Within rev-vdW-DF2, the (11-20) surface of RhPd [P3m1] (8.1 Å film) is found to have an electronic DOS in a window of about ±0.2 eV centered on the Fermi energy of 1.759 states/eV per atom.

In2ZrTe3 [C2/m] was studied in DFT-LDA, where its formation enthalpy equals -0.52 eV per atom.

Within r²SCAN+D3(BJ), the (100) surface of BeZnS2 [Pna21] (6.2 Å film) is found to have an ionisation energy of 6.49 eV.

Within DD-r²SCANH, Sc substituting for V in MgV2O6 [C2/m] (1 in 6) is found to have a calculated energy of the lowest unoccupied state relative to the highest occupied state of 3.793 eV.

Within PBEsol+DMFT, a Ni_Co center in HfRhCoIn [I-4m2, No. 119] (substitution level 1/8) is found to have a largest screened d-shell local moment in the paramagnetic phase of 0.716 μ_B and a maximum short-time (τ = 0) d-shell moment of 1.533 μ_B.

Within r²SCAN+D3(BJ)-ATM, a sheet of Bi2OS2 is found to have a calculated maximum gap around the Fermi energy of 2.333 eV and a calculated energy of the lowest unoccupied state relative to the highest occupied state of 2.333 eV.

the CoPt2Ni4 (11-20) surface [R3m, No. 160] (film thickness 3.9 Å) was studied in SevenNet-l3i5 (machine-learned potential), where its surface energy per unit area equals 2.09 J m-2.

the Zr2N2O (101) surface [I4/mmm, No. 139] (film thickness 11.3 Å) was studied in HISS, where its ionisation energy equals 5.88 eV.

Within SevenNet-0 (machine-learned potential), La3AuS6 [P-1, No. 2] is found to have a formation enthalpy of -1.61 eV per atom.

Within DFT (PBEsol), BaAu3Ge [C2/m, No. 12] is found to have an electronic DOS in a window of about ±0.4 eV centered on the Fermi energy of 0.383 states/eV per atom.

Within hybrid DFT (HSE06), Ba2AlTe4 [P21/m, No. 11] (remark: doubtful) is found to have an electronic DOS in a window of about ±0.4 eV centered on the Fermi energy of 0.011 states/eV per atom.

Within PBEsol+D3(BJ), a neutral H vacancy in CsH [P63/mmc] (36-atom cell) is found to have a total magnetic moment per cell of 1 μ_B and a maximum local spin moment of 0.010 μ_B.

Within hybrid DFT (HSE06), a Li_Ga center (5-fold site) in La2Rh4Ga3Al [C222, No. 21] (substitution level 1/9) is found to have an electronic DOS in a window of about ±0.4 eV centered on the Fermi energy of 0.400 states/eV per atom.

Within MACE-MPA-0 (machine-learned potential), a neutral O vacancy (4-fold site) in BiRu3O6 [R3] (30-atom cell, from the pure elements) (remark: doubtful: it relaxed to a cell whose proportions differ from the given one's by over 8%) is found to have an energy of formation of 2.00 eV.

A Te_P center in Ca5SbP2 [Fmmm, No. 69] (substitution level 1/8) was studied in hybrid DFT (HSE06), where its ΔE_sub equals -0.11 eV.

the Hf2CoSn (100) surface [P21/m, No. 11] (film thickness 5.4 Å) was studied in DFT (PBEsol), where its surface energy per unit area equals 1.46 J m-2.

Within r²SCAN+D3(BJ), TaNi2Te3 [P21/m, No. 11] is found to have an average volume per atom of 22.5 Å^3/atom.

The (311) surface of MoCr [Fd-3m] (7.2 Å film) was studied in hybrid DFT (HSE06), where its calculated electronic band gap equals 0.00 eV.

A Cr_Al center (site 2 of 3) in Al4CO4 [Cmc21, No. 36] (substitution level 1/24) was studied in r²SCAN+rVV10, where its calculated maximum gap around the Fermi energy equals 1.490 eV and its calculated energy of the lowest unoccupied state relative to the highest occupied state equals 1.490 eV.

the GaAlTe3 (010) surface [Cc, No. 9] (film thickness 6.3 Å) was studied in HLE17, where its calculated electronic band gap equals 1.02 eV.

The (10-10) surface of Zr3IrNi2Zn3 [P-62m] (18.3 Å film) was studied in DFT (PBEsol), where its calculated electronic band gap equals 0.00 eV.

Within DFT-LDA, Se substituting for Cu in stannite Cu2ZnGeS4 [I-42m] (1 in 8) (remark: doubtful) is found to have a total magnetic moment per cell of 0.326 μ_B and a maximum local spin moment of 0.096 μ_B.

HgZnSe2 [I-42d, No. 122] was studied in HSE12s, where its average volume per atom equals 25.9 Å^3/atom.

Within hybrid DFT (HSE06), Ti6In2O [P-3m1, No. 164] (remark: doubtful: it includes the strain energy of another functional's geometry) is found to have a formation enthalpy of -0.78 eV per atom.

A Pb_Ag center in Sr3CaAg4 [P4/mmm, No. 123] (substitution level 1/16) was studied in DFT (PBEsol), where its electronic DOS in a window of about ±0.4 eV centered on the Fermi energy equals 0.643 states/eV per atom.

the Ag2Te3S (010) surface [Cc, No. 9] (film thickness 18.1 Å) was studied in hybrid DFT (HSE06), where its electron affinity χ equals 4.15 eV.

Within hybrid DFT (HSE06), a Pt_Ni center (6-fold site) in La7Ni16 [Fmm2, No. 42] (substitution level 1/32) is found to have a ΔE_sub of -1.58 eV.

Within hybrid DFT (HSE06), the FeCo3Pd3 (010) surface [Imm2, No. 44] (film thickness 3.5 Å) is found to have a calculated electronic band gap of 0.00 eV.

In substituting for Mn in K2MnCl4Br2 [I4/mmm] (1 in 4) was studied in OFR2 (remark: doubtful: it includes the strain energy of another functional's geometry), where its ΔE_sub equals 0.90 eV.

Within DFT (r2SCAN), a neutral V_Cu center in Sr2UCu2S5 [C2/m, No. 12] (cell size N_atoms = 30) is found to have a total magnetic moment per cell of 5 μ_B and a maximum local spin moment of 1.728 μ_B.

Within HISS, a neutral N interstitial in La3PdAl3Si2 [P31m] (27-atom cell) is found to have an electronic DOS in a window of about ±0.4 eV centered on the Fermi energy of 0.321 states/eV per atom.

AlSnS2 [I4/mcm] was studied in DFT (r2SCAN), where its lattice parameter a equals 7.868 Å, its c equals 6.165 Å, its ρ equals 3.652 g/cc, its mean nearest-neighbour distance equals 2.461 Å and its smallest interatomic separation equals 2.285 Å.